Computed values

- ZnCu$_2$SiS$_4$ (space group Pmn2$_1$, no. 31), point defect Ga$_{\mathrm{Zn}}$, on 1 of 4 sublattice sites: HSE06 cell length a 7.501 Å, lattice parameter b 6.441 Å, lattice parameter c 6.146 Å, average distance from the impurity site to the 4 nearest atoms 2.481 Å, volume change per atom 1.255 %